| Compound | Symmetry | Case | Functional | Remark | Vertical PL energy, valence band hole captured by the defect at q = -1 [eV] | Franck-Condon photoionization energy for hole release from charge 0 [eV] |
|---|---|---|---|---|---|---|
| HfZrO₄ (HZO) | Pc | Fe_Hf, net magnetization 6 μB (q = 0), 5 μB (q = -1) | DD-r²SCAN | the same atoms are lower as another defect; the spin is unsure; the host also self-traps holes; such values missed their lab check | 0.11 | 2.66 |